Task: estimate the vdW-DF3-opt2 result for Pb substituting for Ir in Nb3Ir (Pm-3n) (1 in 8).
Answer: substitution energy 2.40 eV

Task: estimate the MS1 result for Li substituting for Hg in HgSe (P42/mnm) (1 in 16) (remark: doubtful: it includes the strain energy of another functional's geometry).
Answer: substitution energy -1.03 eV

Task: estimate the HSE result for Ni substituting for Hf in 1T-HfTe2 (P-3m1) (1 in 9) (remark: doubtful: it includes the strain energy of another functional's geometry).
Answer: substitution energy 3.34 eV

Q: What does GGA-PBEsol give for substitutional cerium in molybdenum (Mo) (Im-3m, #229) (1 out of 32) (remark: doubtful)?
A: The substitution energy is 1.32 eV.

Q: What does r²SCAN give for O substituting for C in Ti2C (I41/amd) (1 in 8)?
A: The substitution energy is -3.34 eV.

Q: What does HSE give for a copper-on-gold substitution (site 2 of 2) in ScRhAu₂ (I-4m2, #119) (1 out of 16)?
A: The substitution energy is 0.48 eV.

Q: What does HSE give for a silicon-on-gallium substitution in Sc₂ZnGa (P4/mmm, #123) (1 out of 8) (remark: doubtful: it includes the strain energy of another functional's geometry)?
A: The substitution energy is 0.03 eV.

Q: What does AM05 give for a platinum-on-cobalt substitution (3-fold site) in Co₅B₂Si (Fmmm, #69) (1 out of 20) (remark: doubtful: it includes the strain energy of another functional's geometry)?
A: The substitution energy is 0.62 eV.

Task: estimate the r²SCAN result for Cl substituting for C in AgBC4N4 (P-43m) (1 in 12).
Answer: substitution energy 2.79 eV

Q: What does HSE give for Ir substituting for Si in β-MoSi2 (P6222) (1 in 18) (remark: doubtful: it includes the strain energy of another functional's geometry)?
A: The substitution energy is 1.71 eV.

Q: What does r²SCAN give for Cd substituting for Al in AlVO4 (F-43m) (1 in 8) (remark: doubtful)?
A: The substitution energy is 7.40 eV.

Q: What does GGA-PBEsol give for a silver-on-copper substitution in ScCuHfSe₄ (Imma, #74) (1 out of 4)?
A: The substitution energy is 0.25 eV.